Computed values

Within r2SCAN meta-GGA, an In atom (bonded to 5 O; to 6 O without the defect; 3.44 Å from the defect) at interstitial H (charge -1; as H on metal; nearest metals In at 1.8 Å, In at 1.8 Å, Ga at 2.7 Å, Ga at 3.1 Å and In at 3.2 Å) in amorphous InGaZnO4 (remark: not checked against measurements; a learned potential made the glass; usually not the lowest form at this charge; without the cell's charged background, about 0.2 eV higher per unit of positive charge; with the core hole its sign may differ) is found to have an initial-state ΔBE(In 1s) vs. the In mean in the defect-free film of -0.28 eV and an initial-state ΔBE(In 1s) vs. the same atom without the defect of 0.08 eV.